wurtzite AlN co-doped with Mg (4.17% of cation sites) and Ti (4.17% of cation sites), stress-free, one quasi-random Al44Mg2Ti2N48 cell, uniform polarization reversal through the layered hexagonal structure by DFT (PBEsol) (remark: not checked against measurements) → ferroelectric switching energy barrier 156.5 meV per formula unit, energy of the switched state referenced to the as-built state, dopants staying on the same sites 1.7 meV per formula unit, c-axis spontaneous polarization, half the polarization change on switching 131.2 μC/cm2
fragmentation of gas-phase AlCl2(NH3)⁺ to NH3⁺ and neutral AlCl2 by ωB97M-V//ωB97X-D3(BJ) (remark: not checked against measurements) → ΔE_diss(0 K) 5.25 eV
Zn-doped m-ZrO2 (P21/c), 6.25 cat% Zn, with 3.12% compensating O vacancies, stress-free, one quasi-random Zr30Zn2O62 cell by r2SCAN meta-GGA (remark: not checked against measurements) → average ion-clamped dielectric constant ε_∞ 4.75
free pair of neutral yttrium and tellurium atoms, lowest electronic state found, head-on collision, by centre-of-mass energy by scalar-relativistic PBE0 (remark: not checked against measurements) → classical turning point at 1000 eV 0.702 Å, classical turning point at 3000 eV 0.4954 Å